Simulation summary

[PBEsol on HSE06 geometries] zincblende gallium monophosphide, P vacancy next to Si substituting for Ga, charge +1, spin 1/2, about Cs symmetry, nucleus: P with 1 Si at 2.29 Å and 3 Ga at 2.39 Å, 2.29 Å from the atom with the most spin, mean of 2 alike (remark: this charge is never the stable one; the isotropic part lacks core polarization; in a test radical the isotropic part was over 25% off the all-electron value): ³¹P isotropic hyperfine interaction a_iso = 70.2 MHz, b(³¹P) (A∥ = a + 2b) = 14.8 MHz
[PBEsol on HSE06 geometries] zincblende indium monophosphide (F-43m), interstitial H atom next to the In vacancy, charge -1, spin 1/2, about Cs symmetry, nucleus: P with 3 In at 2.56 Å, with the most spin (remark: the isotropic part lacks core polarization; in a test radical the isotropic part was over 25% off the all-electron value): ³¹P isotropic hyperfine interaction a_iso = 205 MHz, b(³¹P) (A∥ = a + 2b) = 177 MHz
[r2SCAN on HSE06 geometries] α-quartz germanium(IV) oxide (P3_121), Y substituting for Ge next to P substituting for Ge, charge +1, spin 1/2, about C1 symmetry, nucleus: P with 4 O at 1.49 to 1.56 Å, part of the defect, 3.65 Å from the atom with the most spin (remark: a lower, rearranged state exists; the isotropic part lacks core polarization): ³¹P isotropic hyperfine interaction a_iso = -0.77 MHz, b(³¹P) (A∥ = a + 2b) = 0.57 MHz
[r2SCAN on HSE06 geometries] zircon-type ZrSiO4, Si vacancy next to P substituting for Si, charge 0, spin 1/2, about Cs symmetry, nucleus: P with 4 O at 1.53 to 1.55 Å, part of the defect, 3.4 Å from the atom with the most spin (remark: the isotropic part lacks core polarization): ³¹P isotropic hyperfine interaction a_iso = -0.29 MHz, b(³¹P) (A∥ = a + 2b) = 0.74 MHz
[r2SCAN on HSE06 geometries] 4H-SiC (P63mc), P on C's site next to Ti on Si's site, 4H polytype, charge 0, spin 1/2, on the quasi-cubic site of C and the quasi-cubic site of Si, about Cs symmetry, nucleus: P with 3 Si at 2.15 to 2.16 Å and 1 Ti at 2.36 Å, part of the defect, 2.36 Å from the atom with the most spin (remark: not fully relaxed; the isotropic part lacks core polarization): ³¹P isotropic hyperfine interaction a_iso = -60.2 MHz, b(³¹P) (A∥ = a + 2b) = 0.49 MHz
[DD-PBE0 on HSE06 geometries] α-quartz SiO2 (P3221), P on Si's site next to Sn on Si's site, charge 0, spin 1/2, about C1 symmetry, nucleus: P with 4 O at 1.49 to 1.55 Å, part of the defect, 3.19 Å from the atom with the most spin (remark: the isotropic part lacks core polarization): ³¹P isotropic hyperfine interaction a_iso = -6.57 MHz, b(³¹P) (A∥ = a + 2b) = 2.91 MHz
[PBEsol on HSE06 geometries] zircon-type hafnium(IV) silicate, Si vacancy next to P substituting for Si, charge 0, spin 1/2, about C1 symmetry, nucleus: P with 4 O at 1.54 to 1.55 Å, part of the defect, 4.4 Å from the atom with the most spin (remark: the isotropic part lacks core polarization; in a test radical the isotropic part was over 25% off the all-electron value): ³¹P isotropic hyperfine interaction a_iso = -0.32 MHz, b(³¹P) (A∥ = a + 2b) = 0.43 MHz